DFT results

Compound	Case	Method	Remark	Last normal stress before it first gives way [GPa]
fcc Cu Σ5(210)[001] symmetric tilt grain boundary with substitutional S	30-site bicrystal (narrowest width 3.6 Å, GBs 12 Å apart) with one S per 0.14 nm² of GB, stretched normal to the GB plane at 0 K with the lateral cell vectors frozen	DFT (PBEsol)	not checked against measurements	7.5